DFT results

LaZn3Ga3 (P21/m); DFT (r2SCAN); elastic stiffness constant C11: 88.7 GPa; elastic stiffness constant C12: 48.3 GPa; elastic stiffness constant C13: 49.3 GPa; elastic stiffness constant C22: 126 GPa; elastic stiffness constant C23: 62.8 GPa; elastic stiffness constant C33: 137 GPa
orthorhombic Ta2NbB4 (Immm); DFT (r2SCAN); elastic stiffness constant C44: 257 GPa; elastic stiffness constant C55: 213 GPa; elastic stiffness constant C66: 264 GPa
tetragonal ZrRh5P (P4/mmm); DFT (r2SCAN); elastic stiffness constant C11: 351 GPa; elastic stiffness constant C12: 192 GPa; elastic stiffness constant C13: 163 GPa; elastic stiffness constant C33: 370 GPa; elastic stiffness constant C44: 96.2 GPa; elastic stiffness constant C66: 170 GPa
tetragonal Cu2TaGe (P4/mmm); DFT (r2SCAN); elastic stiffness constant C11: 279 GPa; elastic stiffness constant C12: 156 GPa; elastic stiffness constant C13: 124 GPa; elastic stiffness constant C33: 240 GPa; elastic stiffness constant C44: 87.5 GPa; elastic stiffness constant C66: 121 GPa
Sc2Au4ZnSn (R-3m); DFT (r2SCAN); elastic stiffness constant C11: 164 GPa; elastic stiffness constant C12: 104 GPa; elastic stiffness constant C13: 82.8 GPa; elastic stiffness constant C33: 159 GPa; elastic stiffness constant C44: 21.8 GPa; elastic stiffness constant C14: -20.6 GPa
tetragonal BaLa2PtO5 (P4/mbm); DFT (r2SCAN); elastic stiffness constant C11: 187 GPa; elastic stiffness constant C12: 102 GPa; elastic stiffness constant C13: 82.1 GPa; elastic stiffness constant C33: 222 GPa; elastic stiffness constant C44: 42.6 GPa; elastic stiffness constant C66: 61.8 GPa
monoclinic Sr2ScSbO6; DFT (r2SCAN); elastic stiffness constant C44: 93.3 GPa; elastic stiffness constant C55: 93.1 GPa; elastic stiffness constant C66: 78.5 GPa; elastic stiffness constant C15: -2.5 GPa; elastic stiffness constant C25: 0.7 GPa; elastic stiffness constant C35: 0.9 GPa
triclinic Ca6Al3Si8N18 (P1); DFT (r2SCAN); elastic stiffness constant C44: 73.5 GPa; elastic stiffness constant C55: 96.9 GPa; elastic stiffness constant C66: 131 GPa; elastic stiffness constant C14: -0.2 GPa; elastic stiffness constant C15: -2.2 GPa; elastic stiffness constant C16: 3.3 GPa
monoclinic Bi2O2(C4O4) (C2/m); r2SCAN+rVV10; elastic stiffness constant C44: 14.4 GPa; elastic stiffness constant C55: 23.8 GPa; elastic stiffness constant C66: 16.6 GPa; elastic stiffness constant C15: 5.5 GPa; elastic stiffness constant C25: 19.9 GPa; elastic stiffness constant C35: 13.6 GPa
monoclinic Ca5MnO6 (C2/m); r2SCAN+U; elastic stiffness constant C44: 79.1 GPa; elastic stiffness constant C55: 78.4 GPa; elastic stiffness constant C66: 71.3 GPa; elastic stiffness constant C15: 0.0 GPa; elastic stiffness constant C25: 2.1 GPa; elastic stiffness constant C35: -2.2 GPa
orthorhombic CaZn2 (Imma); DFT (r2SCAN); elastic stiffness constant C11: 117 GPa; elastic stiffness constant C12: 14.5 GPa; elastic stiffness constant C13: 37.0 GPa; elastic stiffness constant C22: 94.3 GPa; elastic stiffness constant C23: 33.6 GPa; elastic stiffness constant C33: 73.9 GPa
triclinic C23H29O4P (P1); r2SCAN+rVV10; elastic stiffness constant C24: 0.4 GPa; elastic stiffness constant C25: -1.2 GPa; elastic stiffness constant C26: 1.5 GPa; elastic stiffness constant C34: -1.2 GPa; elastic stiffness constant C35: -0.7 GPa; elastic stiffness constant C36: -0.5 GPa